ZrO2 (P42/nmc), Cl on O's site by HSE06 (remark: further charges may be stable) => (0/1+) CTL above the VBM 5.35 eV, (0/1+) CTL below the CBM 0.36 eV
Al₄GaSb₅ (Imm2), C_Sb, Wyck. 4d, x/a = 0, y/b = 0.3, z/c = 0.75 by HSE06 => (1-/0) CTL above the VBM 0.03 eV, (1-/0) CTL below the CBM 1.57 eV
K2NiF4-type Ca₂GeO₄ (I4/mmm), Vac_Ca by r2SCAN with HSE06 band edges => (1+/2+) CTL above the VBM 0.34 eV, (1+/2+) CTL below the CBM 4.74 eV, (2-/1-) CTL above the VBM 1.38 eV, (2-/1-) CTL below the CBM 3.71 eV
monoclinic NbAlO₄ (C2/m), Nb_Al by HSE06 => (2-/1-) CTL above the VBM 4.54 eV, (2-/1-) CTL below the CBM 0.13 eV